crystal & symmetry & functional & result \\
\hline
Ba$_{2}$MgPt$_{2}$ & R$\bar{3}$m & the learned potential PET-MAD, at its own relaxed structure and not DFT's & volume, as a learned potential alone relaxes it 34.59 Å³ per atom; formation energy, as a learned potential alone relaxes it -0.779 eV per atom; energy above rivals, as a learned potential alone relaxes it 72 meV per atom \\
Mn2(CO3)(SeO3) & Pmn21 & r2SCAN+U & energy of formation -1.60 eV per atom \\
Hf$_{3}$Ni$_{3}$Sb$_{4}$ & I$\bar{4}$3d & r2SCAN+rVV10 & shear modulus 75 GPa; Young's modulus 190 GPa \\
SrZnIn$_{2}$Se$_{4}$ & Cmc2$_{1}$ & r2SCAN+rVV10 & density 5.35 g/cm³; cohesive energy 3.46 eV/atom \\